amorphous oxide with a metal composition of In:Ga:Zn = 1:4:1, O atom (bonded to 3 Ga; 2.28 Å from the defect) at an O vacancy holding two H (charge +2; as one H on metal and a hydroxyl; the missing O was bonded to 1 In, 1 Ga and 1 Zn; nearest metals Ga at 2.1 Å, Zn at 2.2 Å, In at 2.7 Å, Ga at 2.8 Å and Zn at 3.1 Å)
functional: LAK on r2SCAN geometries
remark: such values missed their lab check; a learned potential made the glass
electric quadrupole coupling constant C_Q of the O-17 nucleus: 5.51 MHz

amorphous In-Ga mixed oxide with a molar In-to-Ga ratio of 1:2, O atom (bonded to 3 In and 1 Ga; 2.77 Å from the defect) at an O vacancy holding one H (charge +1; as H on metal; the missing O was bonded to 2 Ga; nearest metals Ga at 1.8 Å, Ga at 2.0 Å, Ga at 2.7 Å, In at 3.3 Å and In at 3.6 Å)
functional: LAK on r2SCAN geometries
remark: such values missed their lab check; a learned potential made the glass
electric quadrupole coupling constant C_Q of the O-17 nucleus: 3.26 MHz